1. zinc-blende SiC, tellurium at the carbon position (Te_C), 1E20 defects/cc, defect charge +2, free-carrier scattering off: PBEsol (partly with r²SCAN force constants) + T-matrix and Boltzmann transport (remark: the same calculation in r2SCAN missed its lab check on dopants that give free carriers; the defect's scattering is probably a little low) avg. phonon-defect relaxation rate 1/τ_def (f = 2 THz) 2.5 ns⁻¹, avg. phonon-defect relaxation rate 1/τ_def (f = 3 THz) 47 ns⁻¹, avg. phonon-defect relaxation rate 1/τ_def (f = 4 THz) 690 ns⁻¹, avg. phonon-defect relaxation rate 1/τ_def (f = 6 THz) 72 ns⁻¹, avg. phonon-defect relaxation rate 1/τ_def (f = 8 THz) 130 ns⁻¹, avg. phonon-defect relaxation rate 1/τ_def (f = 12 THz) 120 ns⁻¹